Calculated properties

Compound & Space group & System & Functional & Lattice constant a [Å] & Lattice constant c [Å] & Density [g/cm³] & Mean distance to the nearest neighbour [Å] & Shortest distance from In to its first shell of neighbours [Å] & Longest distance from In to its first shell of neighbours [Å] \\
\hline
tetragonal In5PAs4 & I-4m2, #119 & +3% isotropic strain within the (001) plane & PBE & 4.479 & 29.64 & 5.053 & 2.680 & 2.639 & 2.699 \\